DFT results

Calculations on triclinic C2H7N3O2 (P-1, triclinic) (at 4 GPa) with HSE06+D3(BJ) yield a calculated electronic band gap of 5.00 eV.
Calculations on 87R-SiC (R3m) with DFT-PBEsol yield a lowest zone-center optical phonon frequency (negative if imaginary) of 31.94 cm-1.
With DFT-r2SCAN, we obtain for orthorhombic Sc4PdPtAl2 (Pmm2, orthorhombic) an atomic volume of 19.5 Å³ per atom.
Calculations on ZrTiVS6 (Cm) with rVV10 yield an E_form of -1.33 eV atom⁻¹.